First-principles data

Within HSE06-D3(BJ)//r²SCAN+rVV10, the reaction O-AlMe(OiPr)* + N2O → O-Al(OMe)(OiPr)* + N2 (oxidant's insertion; following O-H* + AlMe2(OiPr) → O-AlMe(OiPr)* + CH4; the grafted Al is bonded to one O and one OH of the surface) on α-cristobalite SiO2(101) with a single-silanol density of 4.9 nm⁻² (1.63 nm² cell) is found to have an energy of the slab's lowest unoccupied state relative to the vacuum level after reaction and removal of any gas-phase product of -1.33 eV.